DFT results

CoCuS2 (space group P2_1/m, #11) by DFT-r2SCAN → EFG V_zz (Cu) -9.80 ×10²¹ V/m², EFG asymmetry (Cu) 0.07, modulus of the copper nuclear quadrupole coupling e²Qq/h 52.1 MHz, maximum copper nuclear quadrupole resonance (NQR) frequency 26.1 MHz, EFG V_zz (Co) 3.47 ×10²¹ V/m², EFG asymmetry (Co) 0.03
GdNaFr2Cl6 (space group Fm-3m, #225) by r²SCAN+rVV10 → electron DOS mass m_de 26 m0, N_c at 300 K 3.3e+21 cm⁻³, energy distance to the next-lowest conduction band with the same spin orientation 0.06 eV, separation between the spin-up and spin-down conduction band minima 1.01 eV, m_h 2.6 m0, density of states effective mass of holes 9.6 m0
C11H10O4 (space group P-1, #2) by r²SCAN+rVV10 → mean Bader charge on carbon atoms 0.32 e, mean Bader charge on hydrogen atoms 0.13 e, mean Bader charge on oxygen atoms -1.20 e
Np5LiS8 (space group P1, #1) by DFT-r2SCAN → theoretical E_g^dir 0.92 eV, bandgap calculated with spin–orbit coupling (SOC) 0.67 eV
Pb2SnF8 (space group C2/m) by DFT-r2SCAN → electron DOS mass m_de 2.2 m0, N_c at 300 K 7.9e+19 cm⁻³, energy difference between the first and second conduction bands 1.71 eV, m_h 2.4 m0, density of states effective mass of holes 5.6 m0, effective density of states at the valence band edge at 300 K 3.3e+20 cm⁻³
Pd5MgAs (space group P4/mmm, #123) by DFT-r2SCAN → minimum Pd–As interatomic distance 2.49 angstrom, minimum Mg–Pd interatomic distance 2.81 angstrom
AlGa3NiY (space group Cmcm, #63) by DFT-r2SCAN → ρλ along the worst axis 30.0 ×10⁻¹⁶ Ω m²
SnAlAu3 (space group C2/m, #12) by DFT-r2SCAN → reflectivity (450 nm) 66 %, reflectivity (550 nm) 73 %, reflectivity (633 nm) 75 %, reflectivity (650 nm) 76 %